Calculated properties

compound & space group & functional & mean distance from Cs to its 11 nearest neighbours [Å] \\
\hline
CsFr3H4O4 & P1 & HSE06 hybrid DFT & 3.259 \\